DFT results

Zr$_3$Ir$_2$In$_3$ in P$\bar{6}$2m, no. 189, Ir-193 Mossbauer data by DFT (r2SCAN) => quadrupole splitting (Ir) 4.05 mm/s, field gradient Vzz (Ir) 26.3 ×10²¹ V/m², field gradient's asymmetry (Ir) 0.00
Sc2IrGa in P4/mmm, 193Ir Mössbauer spectrum by DFT (r2SCAN) => quadrupole splitting (Ir) 0.71 mm/s, field gradient Vzz (Ir) 4.59 ×10²¹ V/m², field gradient's asymmetry (Ir) 0.00
AuSbCl$_6$ in P$\bar{1}$, no. 2, Au-197 Mossbauer data by r2SCAN+rVV10 => quadrupole splitting (Au) -3.29 mm/s, field gradient Vzz (Au) -31.0 ×10²¹ V/m², field gradient's asymmetry (Au) 0.10
Hf$_6$Ru$_5$Ir in Immm, no. 71, Ir-193 Mossbauer data by DFT (r2SCAN) => quadrupole splitting (Ir) 0.28 mm/s, field gradient Vzz (Ir) 1.83 ×10²¹ V/m², field gradient's asymmetry (Ir) 0.06
Mg$_6$IrAg$_2$ in P$\bar{3}$m1, no. 164, Ir-193 Mossbauer data by DFT (r2SCAN) => quadrupole splitting (Ir) -0.11 mm/s, field gradient Vzz (Ir) -0.72 ×10²¹ V/m², field gradient's asymmetry (Ir) 0.00
CuAgAuZn in I$\bar{4}$m2, no. 119, Au-197 Mossbauer data by DFT (r2SCAN) => quadrupole splitting (Au) 0.32 mm/s, field gradient Vzz (Au) 3.01 ×10²¹ V/m², field gradient's asymmetry (Au) 0.00
LaMg$_4$Ir in Pmma, no. 51, Ir-193 Mossbauer data by DFT (r2SCAN) => quadrupole splitting (Ir) 3.59 mm/s, field gradient Vzz (Ir) 22.5 ×10²¹ V/m², field gradient's asymmetry (Ir) 0.46
HfMnIr$_2$ in Pmmm, no. 47, Ir-193 Mossbauer data by DFT (r2SCAN) => quadrupole splitting (Ir) 2.03 mm/s, field gradient Vzz (Ir) 11.5 ×10²¹ V/m², field gradient's asymmetry (Ir) 0.96
Cs$_2$NiIrO$_6$ in P$\bar{3}$m1, no. 164, Ir-193 Mossbauer data by DFT (r2SCAN) => quadrupole splitting (Ir) -1.31 mm/s, field gradient Vzz (Ir) -8.49 ×10²¹ V/m², field gradient's asymmetry (Ir) 0.00
ZrAuAl$_2$ in Cmcm, no. 63, Au-197 Mossbauer data by DFT (r2SCAN) => quadrupole splitting (Au) 2.42 mm/s, field gradient Vzz (Au) 20.9 ×10²¹ V/m², field gradient's asymmetry (Au) 0.76
Pd$_3$Au$_2$Bi$_2$ in C2/m, no. 12, Au-197 Mossbauer data by DFT (r2SCAN) => quadrupole splitting (Au) -1.21 mm/s, field gradient Vzz (Au) -10.6 ×10²¹ V/m², field gradient's asymmetry (Au) 0.71
SrAu$_2$F$_8$ in I$\bar{4}$, no. 82, Au-197 Mossbauer data by DFT (r2SCAN) => quadrupole splitting (Au) -1.97 mm/s, field gradient Vzz (Au) -18.5 ×10²¹ V/m², field gradient's asymmetry (Au) 0.20
FePdAgAu in P4mm, no. 99, Au-197 Mossbauer data by DFT (r2SCAN) => quadrupole splitting (Au) 0.48 mm/s, field gradient Vzz (Au) 4.50 ×10²¹ V/m², field gradient's asymmetry (Au) 0.00
ZrIrIn$_2$ in Cmcm, no. 63, Ir-193 Mossbauer data by DFT (r2SCAN) => quadrupole splitting (Ir) 2.85 mm/s, field gradient Vzz (Ir) 18.4 ×10²¹ V/m², field gradient's asymmetry (Ir) 0.15
ScPd$_2$Au in Pmmn, no. 59, Au-197 Mossbauer data by DFT (r2SCAN) => quadrupole splitting (Au) 1.55 mm/s, field gradient Vzz (Au) 14.5 ×10²¹ V/m², field gradient's asymmetry (Au) 0.14
Sc7Au2S2 in Imm2, 197Au Mössbauer spectrum by DFT (r2SCAN) => quadrupole splitting (Au) 2.83 mm/s, field gradient Vzz (Au) 24.3 ×10²¹ V/m², field gradient's asymmetry (Au) 0.79
Ni$_{15}$IrGe$_4$ in P4/mmm, no. 123, Ir-193 Mossbauer data by DFT (r2SCAN) => quadrupole splitting (Ir) -0.85 mm/s, field gradient Vzz (Ir) -5.48 ×10²¹ V/m², field gradient's asymmetry (Ir) 0.00
Rb$_5$AuSb$_2$ in R$\bar{3}$m, no. 166, Au-197 Mossbauer data by r2SCAN+rVV10 => quadrupole splitting (Au) -5.40 mm/s, field gradient Vzz (Au) -50.9 ×10²¹ V/m², field gradient's asymmetry (Au) 0.00
CsLiAuSb in R3m, 197Au Mössbauer spectrum by r2SCAN+rVV10 => quadrupole splitting (Au) 4.11 mm/s, field gradient Vzz (Au) 38.8 ×10²¹ V/m², field gradient's asymmetry (Au) 0.00
K$_3$SnIrCl$_8$ in Pmn2$_1$, no. 31, Ir-193 Mossbauer data by r2SCAN+rVV10 => quadrupole splitting (Ir) -0.25 mm/s, field gradient Vzz (Ir) -1.51 ×10²¹ V/m², field gradient's asymmetry (Ir) 0.67
La$_3$Mg$_2$Au$_2$Si$_4$ in Immm, no. 71, Au-197 Mossbauer data by DFT (r2SCAN) => quadrupole splitting (Au) 3.17 mm/s, field gradient Vzz (Au) 29.4 ×10²¹ V/m², field gradient's asymmetry (Au) 0.31
C$_{10}$H$_{10}$AuCl$_5$N$_2$ in Ibam, no. 72, Au-197 Mossbauer data by r2SCAN+rVV10 => quadrupole splitting (Au) -0.20 mm/s, field gradient Vzz (Au) -1.82 ×10²¹ V/m², field gradient's asymmetry (Au) 0.47
CaNbIr in P4/nmm, no. 129, Ir-193 Mossbauer data by DFT (r2SCAN) => quadrupole splitting (Ir) -2.18 mm/s, field gradient Vzz (Ir) -14.1 ×10²¹ V/m², field gradient's asymmetry (Ir) 0.00
RbMgAuSe$_2$ in Cmme, no. 67, Au-197 Mossbauer data by r2SCAN+rVV10 => quadrupole splitting (Au) -5.26 mm/s, field gradient Vzz (Au) -47.4 ×10²¹ V/m², field gradient's asymmetry (Au) 0.53
Mg$_8$AuAl$_2$ in Immm, no. 71, Au-197 Mossbauer data by DFT (r2SCAN) => quadrupole splitting (Au) -0.75 mm/s, field gradient Vzz (Au) -6.77 ×10²¹ V/m², field gradient's asymmetry (Au) 0.51
BaIr$_4$In$_6$ in I$\bar{4}$2m, no. 121, Ir-193 Mossbauer data by DFT (r2SCAN) => quadrupole splitting (Ir) 3.06 mm/s, field gradient Vzz (Ir) 19.4 ×10²¹ V/m², field gradient's asymmetry (Ir) 0.38
K$_2$Au(IO$_3$)$_5$ in Cmc2$_1$, no. 36, Au-197 Mossbauer data by DFT (r2SCAN) => quadrupole splitting (Au) 1.66 mm/s, field gradient Vzz (Au) 15.6 ×10²¹ V/m², field gradient's asymmetry (Au) 0.12
AuSiF$_6$ in P$\bar{1}$, no. 2, Au-197 Mossbauer data by DFT (r2SCAN) => quadrupole splitting (Au) -2.72 mm/s, field gradient Vzz (Au) -25.4 ×10²¹ V/m², field gradient's asymmetry (Au) 0.23
La$_8$IrAg$_2$ in C2/m, no. 12, Ir-193 Mossbauer data by DFT (r2SCAN) => quadrupole splitting (Ir) 1.58 mm/s, field gradient Vzz (Ir) 9.70 ×10²¹ V/m², field gradient's asymmetry (Ir) 0.60
Ca$_3$AuSn$_2$ in P4/mmm, no. 123, Au-197 Mossbauer data by DFT (r2SCAN) => quadrupole splitting (Au) 1.21 mm/s, field gradient Vzz (Au) 11.4 ×10²¹ V/m², field gradient's asymmetry (Au) 0.00
La$_8$RuIr$_2$Pt in P2/m, no. 10, Ir-193 Mossbauer data by DFT (r2SCAN) => quadrupole splitting (Ir) -2.63 mm/s, field gradient Vzz (Ir) -15.3 ×10²¹ V/m², field gradient's asymmetry (Ir) 0.85
La4IrIn2 in C2/m, 193Ir Mössbauer spectrum by DFT (r2SCAN) => quadrupole splitting (Ir) 5.55 mm/s, field gradient Vzz (Ir) 35.8 ×10²¹ V/m², field gradient's asymmetry (Ir) 0.17